Calculated properties

Zr₄NbN₄ [I4/m] by r²SCAN → average volume per atom 13 Å³/atom
CoPt₂ [I4₁/amd], FM state by optPBE-vdW → net spin moment 0.8 μ_B/atom